1. dissociation of adsorbed SiH4 to adsorbed SiH3 and H on Ru(10-15) with 1.8 preadsorbed acetylacetonate ligands per nm², 1.69 nm² cell, acac: acetylacetonate: optB88-vdW//rev-vdW-DF2 (remark: the same calculation in rev-vdW-DF2 missed its lab check on clean surfaces' barriers) reverse activation barrier from the separately adsorbed products 0.28 eV, ETS − E(gas-phase reactant) -2.80 eV
2. reaction Ni(dmap)* → Ni* + dmap* on Ni/Si-terminated NiSi(111) precovered with 10.4 O per nm², 1.16 nm² cell, dmap: 1-dimethylamino-2-propoxide: r2SCAN+rVV10//rev-vdW-DF2 (remark: the same calculation in rev-vdW-DF2 missed its lab check on clean surfaces' barriers; the surface itself rearranges; the layer rearranges into a lower form than its reference; an adsorbed atom has sunk below the surface; the layer has a lower arrangement that the search missed; the search may have missed a lower arrangement of the layer; may include a further rebuilding of the surface; only an estimate, as no saddle converged) reverse activation barrier from the separately adsorbed products 1.62 eV
3. dissociation of adsorbed SiH2I2 into adsorbed SiHI2 and H on Co/Si-terminated CoSi(100) with 5.1 preadsorbed I atoms per nm², surface cell area 1.17 nm²: rev-vdW-DF2 (remark: this method missed its lab check on clean surfaces' barriers; the layer rearranges into a higher form than its reference, and a lower one may exist; the search may have missed a lower arrangement of the layer) reverse activation barrier from the separately adsorbed products 0.21 eV
4. elementary step N2O* → NO* + N* on Ir(111) precovered with 1.9 cyclopentadienyl groups per nm², surface cell area 1.61 nm²: optB88-vdW//rev-vdW-DF2 (remark: the same calculation in rev-vdW-DF2 missed its lab check on clean surfaces' barriers; the layer has a lower arrangement that the search missed; the barrier may be too high, as the path starts above the reactants' lowest state; counts from the reactant's rearranged layer; the top may be too high, as its layer is in a higher form than the reactant's) reverse activation barrier from the separately adsorbed products 1.68 eV, ETS − E(gas-phase reactant) -0.17 eV
5. surface reaction SiHCl3* → SiHCl2* + Cl* on nickel-terminated δ-Ni2Si(100) (axes b < a < c) precovered with 13.4 silicon atoms/nm², surface cell area 1.05 nm²: optB88-vdW//rev-vdW-DF2 (remark: the same calculation in rev-vdW-DF2 missed its lab check on clean surfaces' barriers; the surface itself rearranges) reverse activation barrier from the separately adsorbed products 1.84 eV
6. reaction SiH3CH3* → CH3* + SiH3* on Si-terminated PtSi(011) (axes b < a < c) precovered with 5.1 F per nm², surface cell area 1.58 nm²: rev-vdW-DF2 (remark: this method missed its lab check on clean surfaces' barriers; the surface itself rearranges; the layer rearranges into a higher form than its reference, and a lower one may exist) reverse activation barrier from the separately adsorbed products 2.02 eV
7. the reaction Si2H6* → SiH3SiH2* + H* on Ru/Si-terminated CsCl-type RuSi(110) precovered with 7.2 Cl per nm², 0.97 nm² cell: r2SCAN+rVV10//rev-vdW-DF2 (remark: the same calculation in rev-vdW-DF2 missed its lab check on clean surfaces' barriers; the surface itself rearranges; an adsorbate has partly split; the layer rearranges into a higher form than its reference, and a lower one may exist) reverse activation barrier from the separately adsorbed products 0.51 eV
8. SiH4* + F* → SiH3* + HF* over Mo(321) at an F precoverage of 10.8 per nm², surface cell area 1.11 nm²: optB88-vdW//rev-vdW-DF2 (remark: the same calculation in rev-vdW-DF2 missed its lab check on clean surfaces' barriers; the layer rearranges into a higher form than its reference, and a lower one may exist) reverse activation barrier from the separately adsorbed products 1.04 eV
9. SiH3Cl* ⟶ SiH2Cl* + H* on a 8.9 nm⁻² Cl-precovered, Si-terminated IrSi(011) surface (b < a < c), surface cell area 1.57 nm²: optB88-vdW//rev-vdW-DF2 (remark: the same calculation in rev-vdW-DF2 missed its lab check on clean surfaces' barriers; the layer rearranges into a higher form than its reference, and a lower one may exist; the saddle has no imaginary mode on a rigid slab; DFT didn't follow the whole path) reverse activation barrier from the separately adsorbed products 1.36 eV
10. the reaction Si3H8* → SiH3SiHSiH3* + H* on Si-terminated MnP-type RhSi(011) (axes b < a < c) precovered with 8.8 Cl per nm², 1.58 nm² cell: r2SCAN+rVV10//rev-vdW-DF2 (remark: the same calculation in rev-vdW-DF2 missed its lab check on clean surfaces' barriers; an adsorbed state may be short-lived; the barrier may be far too high, as the path may not begin at the reactant's lowest pose; the layer rearranges into a higher form than its reference, and a lower one may exist; the barrier may be too low, as DFT didn't follow the whole path) reverse activation barrier from the separately adsorbed products 2.23 eV
11. the reaction Ni(CH2CHCH2)(Cp)* → Ni(cyclo[CCHCHCHCH])(CH2CHCH2)* + H* on Al/Ni-terminated NiAl(110) precovered with 0.6 Ni(Cp) per nm², 1.64 nm² cell: optB88-vdW//rev-vdW-DF2 (remark: the same calculation in rev-vdW-DF2 missed its lab check on clean surfaces' barriers; an adsorbate's ring lies on the surface, and has nearly left its metal; DFT didn't follow the whole path) reverse activation barrier from the separately adsorbed products 1.31 eV
12. the reaction SiHCl3* → SiHCl2* + Cl* on Si-terminated tetragonal WSi2(112) precovered with 14.5 Si per nm², 1.24 nm² cell: optB88-vdW//rev-vdW-DF2 (remark: the same calculation in rev-vdW-DF2 missed its lab check on clean surfaces' barriers; the surface itself rearranges; an adsorbed state may be short-lived; the search may have missed a lower arrangement of the layer; the saddle is mainly another motion than the bond's breaking) reverse activation barrier from the separately adsorbed products 1.91 eV